DFT results

Cu4Al3 in R3m, No. 160, (11-20) slab, 4.1 Å thick layer | OFR2 (remark: doubtful: it includes the strain energy of another functional's geometry) | surface energy: 1.38 J/m^2
WMoGe2Si2 in Amm2, No. 38, (0 1 0) slab, 4.6 Å thick layer | PBEsol | surface energy: 2.11 J/m^2
Be2HgZnS4 in Cm, No. 8, (0 1 0) slab, 7.3 Å thick layer | HSE06 | surface energy: 0.23 J/m^2
Cd3SSe2 in Cc, (010) surface, 19.1 Å film | r²SCAN | surface energy: 0.41 J/m^2
RhAsP in P21/c, (100) surface, 10.9 Å film | r²SCAN | surface energy: 1.10 J/m^2
Ca2Pd6Sb3 in P-62m, No. 189, (10-10) slab, 19.7 Å thick layer | HSE06 (remark: doubtful: it includes the strain energy of another functional's geometry) | surface energy: 0.70 J/m^2
NbCrTe5 in P21/m, (010) surface, 9.6 Å film | HSE06 (remark: doubtful: it includes the strain energy of another functional's geometry) | surface energy: 0.62 J/m^2
Au3CuGa2 in Pmmn, No. 59, (0 1 0) slab, 10.7 Å thick layer | GAM (remark: doubtful: it includes the strain energy of another functional's geometry) | surface energy: 0.58 J/m^2
Pb4SSe3 in C2/m, No. 12, (0 1 0) slab, 8.6 Å thick layer | LDA | surface energy: 0.44 J/m^2
Ir5Rh4 in Immm, No. 71, (0 0 1) slab, 22.8 Å thick layer | HSE06 (remark: doubtful: it includes the strain energy of another functional's geometry) | surface energy: 3.25 J/m^2
Ag2CuAl2 in R3m, No. 160, (11-20) slab, 8.6 Å thick layer | r2SCAN+rVV10 (remark: doubtful: it includes the strain energy of another functional's geometry) | surface energy: 1.32 J/m^2
CrGa2Sb2 in Ibam, No. 72, (0 1 0) slab, 17.5 Å thick layer | LDA (remark: doubtful: it includes the strain energy of another functional's geometry) | surface energy: 0.63 J/m^2
V4Mo in R-3m, No. 166, (0001) slab, 4.3 Å thick layer | LDA (remark: doubtful: it includes the strain energy of another functional's geometry) | surface energy: 3.09 J/m^2
Pd6Au2Ag in C2/m, No. 12, (1 0 0) slab, 8.4 Å thick layer | r²SCAN | surface energy: 1.66 J/m^2
CaCuSb in P63/mmc, No. 194, (11-20) slab, 8.8 Å thick layer | MACE-MPA-0 (machine-learned potential) | surface energy: 0.84 J/m^2
V2RhC in R3m, No. 160, (11-20) slab, 5.7 Å thick layer | r²SCAN | surface energy: 3.00 J/m^2